LaVO4 (lanthanum orthovanadate) (I41/a, #88), at 1.5 GPa by DD-RSH-CAM → theoretical smallest direct gap 6.281 eV
LuGaCO (R-3m) by PBEsol → compression modulus 165 GPa
ZrKSbO5 (C2/c, #15) by r2SCAN → crystallographic density D_x 4.353 g/cm^3, average distance from each atom to its closest neighbor 2.005 Å, cell length a 7.331 Å, b-axis lattice constant 9.758 Å, c 7.765 Å, conventional unit-cell parameter β 114.2 degrees
Ag2ZnI4 (silver zinc iodide) (I-4, #82) by MN15-L → direction-averaged hole mass m_h (harmonic mean) 0.567 mₑ
Ba2CaSbBr2Cl (P4/mmm) by r2SCAN → direction-averaged hole mass m_h (harmonic mean) 0.321 mₑ
K2ThSnS4 (P2/m) by HSE06 → crystallographic density D_x 4.106 g/cm^3, average distance from each atom to its closest neighbor 2.912 Å, cell length a 7.350 Å, b-axis lattice constant 4.210 Å, c 7.658 Å, conventional unit-cell parameter β 108.0 degrees
magnesium selenide MgSe2 (R-3m, #166), +1.2% biaxial strain in the (0001) plane by HSE06 (remark: without LO-TO splitting) → highest-frequency Γ mode without LO–TO splitting 296 1/cm
HfTiSn2C4 (P3m1) by r2SCAN+rVV10 → average volume per atom 15.2 Å³/atom
Mo4S7Te (R3m) by r2SCAN → theoretical band gap 0.00 eV
Rb2HfIBr5 (I4mm), +1.5% shear strain between [110] and [001] by r2SCAN0 → theoretical smallest direct gap 4.725 eV
Zn3SeTe2 (Cc) by PBEsol → direction-averaged hole mass m_h (harmonic mean) 0.220 mₑ, polycrystalline shear modulus in the Voigt-Reuss-Hill approximation 25.53 GPa, VRH-averaged elastic modulus E 66.25 GPa, Poisson's ratio ν_H in the Hill approximation 0.298, polycrystalline longitudinal elastic wave velocity v_l 3.958 km/s, isotropic aggregate V_S 2.124 km/s
Ru3Cu2Al5 intermetallic (P4/mmm, #123) by HSE06 → average DOS within approximately ±0.2 eV of the Fermi level 0.268 states/eV per atom